DFT results

At the r²SCAN with HSE06 band edges level, a Fe interstitial defect in ZnInGaO4 (R3m) (remark: a lower state may be missing; the guest may have taken a host atom's site; an unsure finite-size correction; such peaks were too low in GaN) shows a luminescence peak if a centre of charge +2 captures a hole radiatively of 0.71 eV.

At the r²SCAN+rVV10 level, a free-standing rock-salt (Fm-3m) MgO(100) slab with 8 cation layers (double-sided adsorption, 5 H2O per side per (2×2) cell of 35 Å²) (remark: not checked against measurements) shows a CN_eff (cation layer 1 from the surface, two-face average) of 5.9, a CN_eff (cation layer 2 from the surface, two-face average) of 5.9, a CN_eff (cation layer 3 from the surface, two-face average) of 6.0 and a CN_eff (cation layer 4 from the surface, two-face average) of 6.0.